Computed values

Crystal, Case, Method, Remark, Result
"180° polarization domain wall on the (100) plane of orthorhombic HfO₂ (space group No. 29, Pca2_1)", with the tetragonal pattern reversed and the polar layers in register, HSE06 on r2SCAN+rVV10 geometries, not checked against measurements, wall energy 323.6 mJ/m²; barrier for the whole wall to move one step (with oxygen staying in its cation tetrahedron) 931.7 mJ/m²
"180° polarization domain wall on the (100) plane of orthorhombic ZrO₂ (space group No. 29, Pca2_1)", "same tetragonal pattern in both domains, no polar-layer offset, 0% strain along a and +3% along b, both perpendicular to the polarization", PBEsol, not checked against measurements, wall energy 141.1 mJ/m²; barrier for the whole wall to move one step (with oxygen staying in its cation tetrahedron) 84.4 mJ/m²; change in polarization across the wall (with oxygen staying in its cation tetrahedron) 99.2 μC/cm²
"180° polarization domain wall on the (110) plane of orthorhombic Hf₀.₅Zr₀.₅O₂ (space group No. 29, Pca2_1)", "with the tetragonal pattern kept and the polar layers shifted by half a cell, cations ordered in planes that alternate along c", PBEsol, not checked against measurements, wall energy 371.4 mJ/m²; barrier for the whole wall to move one step (with oxygen staying in its cation tetrahedron) 28.1 mJ/m²; change in polarization across the wall (with oxygen staying in its cation tetrahedron) 108.8 μC/cm²